DFT results

formula; space group; theory; remark; formation energy [eV/atom]
trigonal hafnium titanium vanadium nitride HfTiVN₃; P3m1, #156; MS-PBEl; -; -1.39
AgIn3Ga2S4Se4; P-4; PBEsol; -; -0.52
orthorhombic Ti₄W₃Al intermetallic; Pmmm, #47; HSE06; -; -0.04
LiAg2Ga3O6; C2/m; SevenNet-l3i5 (machine-learned potential); -; -1.41
hexagonal Zr₆Si₂P; P6̄2m, #189; r2SCAN+D3(BJ); -; -0.98
orthorhombic La₃As₂Te; Immm, #71; vdW-DF3-opt1; -; -1.63
Cd2AlPN4; Pmn21; WC; doubtful: it includes the strain energy of another functional's geometry; -0.46
orthorhombic TaRuPtNi intermetallic; Pmmm, #47; MACE-MPA-0 (machine-learned potential); -; -0.48
orthorhombic Sc₄AsSe₃; Cmmm, #65; HSE06; -; -1.75
trigonal hafnium palladium phosphide HfPd₂P₂; P3̄m1, #164; PBEsol; -; -0.83
trigonal Cu₃RbSSe; P3m1, #156; MS0; -; -0.49
tetragonal ScZrZnCd intermetallic; I4/mmm, #139; PET-MAD-S 1.6 (machine-learned potential); -; -0.24
LiCa2La3Co3Cu3; C2; optB88-vdW; doubtful: it includes the strain energy of another functional's geometry; -0.04
tetragonal CaRhAl₅ intermetallic; P4/mmm, #123; OFR2; -; -0.47
triclinic Ca₂Li₂Br₅Cl; P1, #1; HSE06; -; -2.08
tetragonal TaNb₃Cr₈ intermetallic; P4̄m2, #115; r2SCAN; -; 0.13